{"formula": "amorphous indium gallium zinc oxide with an atomic ratio of In:Ga:Zn = 1:3:2", "case": "In atom (bonded to 5 O; 3.41 Å from the defect) at interstitial H (charge +1; as a hydroxyl; nearest metals Ga at 2.5 Å, Zn at 2.6 Å, Zn at 2.6 Å, Zn at 2.7 Å and Zn at 2.7 Å)", "xc": "HSE06 on r2SCAN geometries", "remark": "such values missed their lab check, which had only other elements; a learned potential made the glass", "¹¹⁵In quadrupolar coupling constant C_Q [MHz]": 345}